Computed values

We ran r²SCAN on HSE06 geometries on Os$_{\mathrm{Ti}}$ in tetragonal STO (No. 140) (charge +3, spin 1/2, about C1 symmetry, nucleus: Os with 6 O at 1.82 to 1.89 Å, part of the defect and with the most spin) (remark: some of the distortion may be the host's own) and found that its local spin population from Voronoi analysis is 0.562 electrons.
We ran r²SCAN+rVV10 on an isolated slab of 6 cation layers cleaved from bulk rutile TiO$_2$ (P42/mnm) along the (110) plane (2×1 cell with bare faces: 1 Zr substituted for Ti, 38 Å² cell, dopant layer = outermost cation layer) (remark: not checked against measurements) and found that its average effective coordination number of Zr is 4.9, its average bond length d$_{avg}$ at the Zr site is 2.015 Å, its average atoms-in-molecules (AIM) charge on zirconium is 2.62 e and its average change in the vectors between bonded atoms far from any dopant is 0.01 Å.
When Hf_Si in the vicinity of the HfO$_2$/Si(001) interface (1.3 Å into the Si from interface 2, the lower (001) face of Si against HfO2, at a site bonded to 4 Si) is calculated with DFT-HSE06 (remark: one site in one model; one charge is only metastable; includes a wider rearrangement of the stack), the defect level (0/-1) above E$_V$ of silicon is 1.16 eV, the trap level depth E$_c$ − E$_t$ for the 0/-1 transition, relative to E$_c$ of silicon is -0.03 eV, the (0/-1) charge transition level above the VBM of amorphous HfO$_2$ is 4.01 eV and the depth of the (0/-1) defect level below the conduction band edge of amorphous HfO$_2$ is 1.54 eV.
We ran r²SCAN+rVV10 on rescaled r²SCAN geometries on O bound to the Mo vacancy in molybdenum disilicide (No. 139) (remark: not checked against measurements) and found that its log₁₀(N$_{vac}$/N$_{host}$) for a trapped O fraction of 0.5 at T = 100 °C is -47.6, its log₁₀(N$_{vac}$/N$_{host}$) for a trapped O fraction of 0.5 at T = 400 °C is -26.9 and its log₁₀(N$_{vac}$/N$_{host}$) for a trapped O fraction of 0.5 at T = 800 °C is -17.2.
We ran RPBE//rev-vdW-DF2 on the step in which adsorbed cyclo[C(CH$_2$)CCHCHCH] gives up H to the Si-terminated ZrSi$_2$(021) surface (axes c < a < b), leaving cyclo[C(CH)CCHCHCH]* (remark: not checked against measurements) and found that its ΔE of reaction with adsorbates at infinite separation is -0.29 eV.
When I$_{\mathrm{i}}$ in titanium trialuminide (No. 139) (kick-out configuration with I on the Al site, in equilibrium with 1 bar I2, provided no compound precipitates) is calculated with RPBE on rescaled r²SCAN geometries (remark: not checked against measurements; the lowest interstitial has a host atom off its site, which may take a high barrier to reach; a lower, broken-up form of the interstitial isn't counted), the log₁₀ solubility of I (I/host atomic ratio) at 100 °C is -75.2, the log₁₀ solubility of I (I/host atomic ratio) at 400 °C is -43.8 and the log₁₀ solubility of I (I/host atomic ratio) at 800 °C is -29.2.
When an In atom (with a share of the trapped electrons; neighbours O at 2.17, 2.22, 2.22, 2.25 and 2.64 Å; nearest metal In at 2.83 Å; 5.46 Å from the defect) at interstitial H (charge -1; as a hydroxyl; nearest metals Zn at 2.4 Å, In at 2.6 Å, In at 2.7 Å, Zn at 2.8 Å and In at 2.9 Å) in amorphous In-Zn oxide (In:Zn = 2:1) is calculated with DFT-r2SCAN (remark: such values missed their lab check, which had only other elements; a learned potential made the glass; it may ionize in a larger cell; metals trap two of the electrons, and in HSE06 such forms are almost never as stable as charge +1; includes a lasting rearrangement of the glass), the ¹¹⁵In C_Q is 198 MHz and the asymmetry η$_Q$ of the quadrupole coupling tensor is 0.77.
When polar orthorhombic (Pca21) HfO2 with Ce on 12.5% of the cation sites ((001) film at +2% biaxial strain, one quasi-random Hf28Ce4O64 cell, uniform polarization reversal with the polar and spacer layers swapping roles) is calculated with r²SCAN+rVV10 (remark: this method missed its lab check; the path passes a structure below both polar states; real films switch at far lower fields), the forward intrinsic coercive field (maximum-slope estimate from the switching path) is 15.2 MV/cm and the homogeneous-switching coercive field from the path's steepest slope, backward is 16.5 MV/cm.
When an O atom (bonded to 2 In and 1 Zn; 3.41 Å from the defect) at interstitial H (charge +1; as a hydroxyl; nearest metals In at 2.6 Å, Ga at 2.7 Å, In at 2.7 Å, In at 3.3 Å and In at 3.4 Å) in amorphous indium gallium zinc oxide with an atomic ratio of In:Ga:Zn = 10:1:1 is calculated with DFT-r2SCAN (remark: not checked against measurements; a learned potential made the glass; includes a lasting rearrangement of the glass; without the cell's charged background, about 0.2 eV higher per unit of positive charge; with the core hole its sign may differ), the initial-state O 1s core-level binding energy shift relative to the O average in the defect-free film is -0.35 eV and the initial-state O 1s core-level binding energy shift relative to the same atom in the defect-free structure is -0.10 eV.
We ran RPBE on r²SCAN+rVV10 geometries on lone zirconium atom on a free-standing one-layer 1H-MoSe$_2$ membrane with a small pore of two neighbouring missing Se columns (remark: the same calculation in r2SCAN+rVV10 missed its lab check) and found that its transition-state energy for penetration relative to the free atom is -5.15 eV and its energy change from an adatom on the pristine sheet to the transition state for crossing the sheet is -3.27 eV.
When a Mo atom (in C6MoO6; bonded to 6 C, and to 2 Ta of the surface) of reacted Mo(CO)6 (split into C5MoO5 (on Ta) and CO (on Ta)) on bare θ-TaN(0001), ending in Ta (surface coverage 1.12 nm⁻²) is calculated with r²SCAN ΔSCF on r²SCAN+rVV10 geometries (remark: not checked against measurements; the surface is metastable, as it has a lower form; other products may be lower; less sure for a transition metal in a compound), the Mo 3d5/2 core-level shift vs. Mo bonded to 6 C in gaseous molybdenum hexacarbonyl (adsorbate-free surface work function added) is -1.71 eV, the initial-state part of the Mo 3d5/2 shift (relative to Mo bonded to 6 C in gaseous hexacarbonylmolybdenum, after adding the adsorbate-free surface's work function) is 0.94 eV and the final-state (screening) part of the Mo 3d5/2 shift (relative to Mo bonded to 6 C in gaseous hexacarbonylmolybdenum, after adding the adsorbate-free surface's work function) is -2.65 eV.
When Ba on Hf's site next to Ba on Hf's site in monoclinic HfO2 (P21/c) (in its lowest form at each charge) is calculated with DFT-HSE06 (remark: not checked against measurements), the lowest principal value of the defect elastic dipole, q = -4, Fermi energy at the valence-band maximum (expansion positive) is 10.8 eV, the median eigenvalue of P$_{ij}$ for q = -4 and E$_F$ = E$_v$ (positive = lattice expansion) is 44.5 eV and the highest elastic dipole principal value for the defect with charge -4, Fermi level at the top of the valence band (expansion positive) is 50.6 eV.